{"formula": "aqueous Si–N bond cleavage in Si(OH)3-NH2 (Si3N4 cluster model) by H2O with the assistance of HF", "case": "3 extra explicit H2O, [etchant] = 1 M, associative pathway", "xc": "r2SCAN-D4/SMD//B3LYP-D4", "remark": "this method missed its lab check; another path, with a much lower barrier, may be taken instead; ωB97M-V's Si-N barriers are far below those from measured etch rates", "Gibbs energy of activation at 25 °C taken as the largest increase from the reactants or any preceding minimum [kJ mol⁻¹]": 15.7, "log10(k_Eyring/s⁻¹) per bond at 25 °C with 1 mol/L etchant": 10.0}
{"formula": "Ruddlesden-Popper Sr2ZrO4", "case": "(001) film at 0% biaxial strain, space group P42/ncm", "xc": "HSE06 on r2SCAN+rVV10 geometries", "remark": "not checked against measurements", "calculated band gap [eV]": 4.95}
{"formula": "two-atom system of uncharged Te and Ir in free space", "case": "lowest electronic state found, relative to the separated-atom limit", "xc": "scalar-relativistic PBE0", "remark": "not checked against measurements", "E_int at R = 0.4 Å [eV]": 8600.1, "E_int at R = 0.45 Å [eV]": 5978.8, "E_int at R = 0.5 Å [eV]": 4302.5, "E_int at R = 0.6 Å [eV]": 2390.8, "E_int at R = 0.7 Å [eV]": 1377.1, "E_int at R = 0.8 Å [eV]": 816.0}
{"formula": "amorphous indium gallium zinc oxide with an atomic ratio of In:Ga:Zn = 4:2:3", "case": "Zn atom (bonded to 4 O at 1.93 to 1.99 Å), pristine, quenched model 6", "xc": "HSE06 on r2SCAN geometries", "remark": "such values missed their lab check; a learned potential made the glass; the sign means little, as η is near 1", "nuclear quadrupole coupling constant C_Q of ⁶⁷Zn [MHz]": -6.5}
{"formula": "a free-standing (101) film of 8 cation layers cut from polar orthorhombic (Pca21) HfO2", "case": "polar axis c, at +3% biaxial strain, bare", "xc": "r2SCAN+rVV10", "remark": "not checked against measurements; it may have no barrier to the lower form; only metastable", "mean Bader charge of the cations in cation layer 1 from the face the polarization points toward [e]": 2.55, "mean Bader charge of the cations in cation layer 2 from the face the polarization points toward [e]": 2.64, "mean Bader charge of the cations in cation layer 3 from the face the polarization points toward [e]": 2.65, "mean Bader charge of the cations in cation layer 4 from the face the polarization points toward [e]": 2.66, "mean Bader charge of the cations in cation layer 5 from the face the polarization points toward [e]": 2.66, "mean Bader charge of the cations in cation layer 6 from the face the polarization points toward [e]": 2.68}
{"formula": "diamond (carbon)", "case": "Fe interstitial (Fe(i))", "xc": "DD-RSH-CAM", "remark": "a lower state may be missing; less sure for a partly filled d or f shell; this method missed its lab check", "charge-state transition level (0/+1) referenced to the VBM [eV]": 1.55, "charge-state transition level (0/+1) under the CBM [eV]": 4.01, "charge-state transition level (−1/0) referenced to the VBM [eV]": 4.10, "charge-state transition level (−1/0) under the CBM [eV]": 1.46}
{"formula": "LaCl3(10-10) slab", "case": "top La atom (originally bonded to 8 Cl) carrying 2 acac (the surface has 2 Cl fewer), cell area 1.96 nm²", "xc": "r2SCAN+rVV10", "atomic charge of La from Bader analysis [e]": 2.19, "total ligand charge by Bader partitioning [e]": -1.37, "outward displacement of the La atom [Å]": -0.05, "minimum La-surface bond length [Å]": 2.87, "number of remaining La–surface bonds": 6}
{"formula": "amorphous TiO2 with 4.1 OH per nm²", "case": "inhibitor layer of 3-hexyne (bound by hexyne + H* → C6H11*), 1.46 nm² cell", "xc": "ωB97M-V//r2SCAN+rVV10", "remark": "r2SCAN+rVV10 missed its lab check on layers' densities and losses; one patch of a glass that a learned potential made; sensitive to the site", "reaction energy per added molecule from 0 to 0.7 per nm² [eV]": -1.82, "reaction energy per added molecule from 0.7 to 1.4 per nm² [eV]": -1.62, "reaction energy per added molecule from 1.4 to 2 per nm² [eV]": -1.66, "reaction energy per added molecule from 2 to 2.7 per nm² [eV]": -1.45, "reaction energy per added molecule from 2.7 to 3.4 per nm² [eV]": -1.17}
{"formula": "low-density a-InGaZnO4 (ρ = 5.24 g/cm³)", "case": "O atom (bonded to 2 In, 1 Ga and 1 Zn; 2.79 Å from the defect) at interstitial H (charge -1; as a hydroxyl; nearest metals In at 2.5 Å, In at 2.7 Å, Zn at 2.8 Å, In at 2.8 Å and In at 3.1 Å)", "xc": "r2SCAN", "remark": "such values missed their lab check; a learned potential made the glass; metals trap two of the electrons, and in HSE06 such forms are almost never as stable as charge +1; includes a lasting rearrangement of the glass", "nuclear quadrupole coupling constant C_Q of ¹⁷O [MHz]": 2.78, "EFG asymmetry parameter η": 0.74}
{"formula": "CH2C(O)O* dissociation to CHC(O)O* + H* at the (110) surface of molybdenum", "xc": "RPBE//rev-vdW-DF2", "intrinsic activation energy of the surface step, from the adsorbed reactant [eV]": 0.99}
{"formula": "hydroxylated hexagonal La2O3(0001), with 10.0 OH per nm²", "case": "reaction O-H* + HfCl4 → O-HfCl3* + HCl, 1.20 nm² cell, gas at 10 Pa", "xc": "transition-state theory on rev-vdW-DF2//r2SCAN+rVV10", "remark": "this method missed its lab check on sticking probabilities; a higher saddle may lie on the way; includes a rearrangement of the surface; other bonds change too; the saddle may be that of another motion; the slab has a lower form; the surface has many forms, and lower ones may exist; with estimated vibrations", "activation energy for reaction out of the adsorbed state from the Arrhenius equation at 250 °C [eV]": 1.27, "decadic logarithm of the rate coefficient in s⁻¹ for reaction out of the adsorbed state at 250 °C": 0.6}
{"formula": "gaseous trifluoroacetylacetone (enol) (Htfac)", "case": "C atom (bonded to 3 H and C), one molecule in free space", "xc": "r2SCAN on r2SCAN+rVV10 geometries", "Bader effective charge of carbon in the ground state [e]": 0.00, "QTAIM charge of C in the presence of the core hole, including the hole's charge [e]": -1.11}